crystal & system & theory & remark & result \\
\hline
amorphous 2:1:3 indium-gallium-zinc oxide & O atom (of a hydroxyl; neighbours In at 2.20 Å (which has 5 O), Zn at 2.26 Å (5 O), In at 2.40 Å (6 O); H at 1.005 Å; 1.0 Å from the defect) at interstitial H (charge +1; as a hydroxyl; nearest metals In at 2.5 Å, In at 2.6 Å, Ga at 2.6 Å, Zn at 2.7 Å and In at 2.7 Å), broadened by 1 eV, energy scale aligned to the experimental peak of ZnO & r2SCAN with half a core hole & such values missed their lab check; a learned potential made the glass & onset of the O K-edge absorption (where the cross-section reaches 0.25 Mb) 532.76 eV; centroid of the O K-edge absorption (over 528 to 548 eV) 539.59 eV; peak energy of the O K-edge absorption (1st of 2 peaks) 534.3 eV; peak energy of the O K-edge absorption (2nd of 2 peaks) 540.5 eV \\
indium zinc oxide (amorphous, 1 In per 1 Zn) & O atom (neighbours In at 2.07 Å (which has 5 O), In at 2.21 Å (6 O), In at 2.26 Å (6 O), In at 2.51 Å (5 O); 2.67 Å from the defect) at an O vacancy (charge 0; the missing O was bonded to 4 In; nearest metals In at 1.4 Å, In at 2.0 Å, In at 2.4 Å, In at 2.5 Å and Zn at 3.3 Å), broadened by 1 eV, energy scale aligned to the experimental peak of ZnO & r2SCAN with half a core hole & such values missed their lab check; a learned potential made the glass & onset of the O K-edge absorption (where the cross-section reaches 0.25 Mb) 530.60 eV; centroid of the O K-edge absorption (over 528 to 548 eV) 538.21 eV; peak energy of the O K-edge absorption (1st of 3 peaks) 532.8 eV; peak energy of the O K-edge absorption (2nd of 3 peaks) 537.9 eV; peak energy of the O K-edge absorption (3rd of 3 peaks) 544.3 eV \\
amorphous In-Ga-Zn oxide (In:Ga:Zn = 3:2:1) & O atom (neighbours Ga at 1.87 Å (which has 4 O), In at 2.18 Å (6 O), In at 2.28 Å (6 O), In at 2.31 Å (6 O)), defect-free, quenched sample 5, 1 eV broadening, energy scale calibrated to ZnO's measured peak & LAK with a full core hole on r2SCAN geometries & such values missed their lab check; a learned potential made the glass & onset of the O K-edge absorption (where the cross-section reaches 0.25 Mb) 532.21 eV; centroid of the O K-edge absorption (over 528 to 548 eV) 538.46 eV; peak energy of the O K-edge absorption (1st of 2 peaks) 534.0 eV; peak energy of the O K-edge absorption (2nd of 2 peaks) 538.3 eV \\
gallium zinc oxide (amorphous, 2 Ga per 1 Zn) & O atom (neighbours Ga at 1.82 Å (which has 4 O), Ga at 1.89 Å (5 O), Ga at 2.00 Å (5 O)), defect-free, melt-quenched sample 8, broadened by 1 eV, energy scale aligned to the experimental peak of ZnO & r2SCAN with half a core hole & such values missed their lab check; a learned potential made the glass & onset of the O K-edge absorption (where the cross-section reaches 0.25 Mb) 532.36 eV; centroid of the O K-edge absorption (over 528 to 548 eV) 539.79 eV; peak energy of the O K-edge absorption (1st of 3 peaks) 534.5 eV; peak energy of the O K-edge absorption (2nd of 3 peaks) 538.1 eV; peak energy of the O K-edge absorption (3rd of 3 peaks) 540.9 eV \\
amorphous InGaZnO$_4$ cooled from the melt at 3 K/ps & O atom (neighbours Ga at 1.84 Å (which has 4 O), Zn at 1.95 Å (4 O), In at 2.12 Å (5 O)), defect-free, melt-quenched sample 7, broadened by 1 eV, energy scale aligned to the experimental peak of ZnO & r2SCAN with half a core hole & such values missed their lab check; a learned potential made the glass & onset of the O K-edge absorption (where the cross-section reaches 0.25 Mb) 531.69 eV; centroid of the O K-edge absorption (over 528 to 548 eV) 538.95 eV; peak energy of the O K-edge absorption (1st of 2 peaks) 535.8 eV; peak energy of the O K-edge absorption (2nd of 2 peaks) 538.9 eV \\
indium zinc oxide (amorphous, 1 In per 2 Zn) & O atom (neighbours Zn at 2.02 Å (which has 4 O), In at 2.14 Å (6 O), In at 2.18 Å (6 O)), defect-free, melt-quenched sample 5, broadened by 1 eV, energy scale aligned to the experimental peak of ZnO & LAK with a full core hole on r2SCAN geometries & such values missed their lab check; a learned potential made the glass & onset of the O K-edge absorption (where the cross-section reaches 0.25 Mb) 530.97 eV; centroid of the O K-edge absorption (over 528 to 548 eV) 538.18 eV; peak energy of the O K-edge absorption (1st of 4 peaks) 532.8 eV; peak energy of the O K-edge absorption (2nd of 4 peaks) 538.5 eV; peak energy of the O K-edge absorption (3rd of 4 peaks) 541.9 eV; peak energy of the O K-edge absorption (4th of 4 peaks) 546.7 eV \\
indium gallium oxide (amorphous, 1 In per 2 Ga) & O atom (of a hydroxyl; neighbours Ga at 1.91 Å (which has 4 O), In at 2.29 Å (6 O), In at 2.33 Å (6 O); H at 0.991 Å; 0.99 Å from the defect) at interstitial H (charge +1; as a hydroxyl; nearest metals Ga at 2.4 Å, Ga at 2.5 Å, In at 2.5 Å, Ga at 2.6 Å and In at 2.8 Å), broadened by 1 eV, energy scale aligned to the experimental peak of ZnO & LAK with a full core hole on r2SCAN geometries & such values missed their lab check; a learned potential made the glass & onset of the O K-edge absorption (where the cross-section reaches 0.25 Mb) 534.03 eV; centroid of the O K-edge absorption (over 528 to 548 eV) 539.79 eV; peak energy of the O K-edge absorption (1st of 3 peaks) 535.6 eV; peak energy of the O K-edge absorption (2nd of 3 peaks) 537.2 eV; peak energy of the O K-edge absorption (3rd of 3 peaks) 539.3 eV \\
amorphous Ga-Zn oxide (Ga:Zn = 5:1) & O atom (neighbours Ga at 1.82 Å (which has 4 O), Ga at 1.85 Å (4 O), Zn at 2.05 Å (5 O)), defect-free, quenched sample 2, 1 eV broadening, energy scale calibrated to ZnO's measured peak & r2SCAN with a full core hole & such values missed their lab check; a learned potential made the glass & onset of the O K-edge absorption (where the cross-section reaches 0.25 Mb) 532.66 eV; centroid of the O K-edge absorption (over 528 to 548 eV) 538.49 eV; peak energy of the O K-edge absorption (1st of 2 peaks) 536.7 eV; peak energy of the O K-edge absorption (2nd of 2 peaks) 543.8 eV \\
gallium zinc oxide (amorphous, 1 Ga per 1 Zn) & O atom (of a hydroxyl; neighbours Zn at 1.92 Å (which has 4 O), Zn at 2.11 Å (4 O), Zn at 2.21 Å (4 O); H at 0.976 Å; 0.98 Å from the defect) at interstitial H (charge +1; as a hydroxyl; nearest metals Zn at 2.4 Å, Zn at 2.4 Å, Zn at 2.4 Å, Zn at 2.7 Å and Ga at 2.7 Å), broadened by 1 eV, energy scale aligned to the experimental peak of ZnO & r2SCAN with a full core hole & such values missed their lab check; a learned potential made the glass & onset of the O K-edge absorption (where the cross-section reaches 0.25 Mb) 533.64 eV; centroid of the O K-edge absorption (over 528 to 548 eV) 539.20 eV; peak energy of the O K-edge absorption (1st of 2 peaks) 535.9 eV; peak energy of the O K-edge absorption (2nd of 2 peaks) 538.6 eV \\
indium zinc oxide (amorphous, 1 In per 5 Zn) & O atom (neighbours Zn at 1.92 Å (which has 4 O), Zn at 1.95 Å (3 O), Zn at 2.04 Å (4 O), Zn at 2.08 Å (4 O); 3.32 Å from the defect) at an O vacancy (charge 0; the missing O was bonded to 1 In and 3 Zn; nearest metals Zn at 1.7 Å, In at 1.8 Å, Zn at 2.1 Å, Zn at 2.2 Å and Zn at 3.2 Å), broadened by 1 eV, energy scale aligned to the experimental peak of ZnO & r2SCAN with half a core hole & such values missed their lab check; a learned potential made the glass; includes a lasting rearrangement of the glass & onset of the O K-edge absorption (where the cross-section reaches 0.25 Mb) 531.34 eV; centroid of the O K-edge absorption (over 528 to 548 eV) 538.70 eV; peak energy of the O K-edge absorption (1st of 2 peaks) 536.4 eV; peak energy of the O K-edge absorption (2nd of 2 peaks) 542.6 eV \\
gallium zinc oxide (amorphous, 1 Ga per 2 Zn) & O atom (of a hydroxyl; neighbours Zn at 2.01 Å (which has 4 O), Zn at 2.04 Å (4 O), Zn at 2.05 Å (4 O); H at 0.969 Å; 0.97 Å from the defect) at interstitial H (charge +1; as a hydroxyl; nearest metals Zn at 2.4 Å, Zn at 2.5 Å, Zn at 2.6 Å, Zn at 3.2 Å and Zn at 3.2 Å), broadened by 1 eV, energy scale aligned to the experimental peak of ZnO & LAK with a full core hole on r2SCAN geometries & such values missed their lab check; a learned potential made the glass & onset of the O K-edge absorption (where the cross-section reaches 0.25 Mb) 533.30 eV; centroid of the O K-edge absorption (over 528 to 548 eV) 539.41 eV; peak energy of the O K-edge absorption (1st of 2 peaks) 535.8 eV; peak energy of the O K-edge absorption (2nd of 2 peaks) 542.3 eV \\
Ga$_2$O$_3$ with an amorphous structure & O atom (neighbours Ga at 1.86 Å (which has 5 O), Ga at 1.92 Å (6 O), Ga at 1.95 Å (5 O)), defect-free, melt-quenched sample 7, broadened by 1 eV, energy scale aligned to the experimental peak of ZnO & r2SCAN with a full core hole & such values missed their lab check; a learned potential made the glass & onset of the O K-edge absorption (where the cross-section reaches 0.25 Mb) 532.51 eV; centroid of the O K-edge absorption (over 528 to 548 eV) 539.31 eV; peak energy of the O K-edge absorption (1st of 3 peaks) 534.4 eV; peak energy of the O K-edge absorption (2nd of 3 peaks) 539.2 eV; peak energy of the O K-edge absorption (3rd of 3 peaks) 542.8 eV \\